Within PBEsol, HfO2: monoclinic HfO2 with 2 N added and 1 O removed, in charge state −2, structure 467a23 is found to have a total energy change from the initial state of 0.51 eV. Within PBEsol, Si: the Si(001) surface with 1 C, 1 Ge and 1 H added, structure ce3a70 is found to have a total energy change from the initial state of -0.42 eV.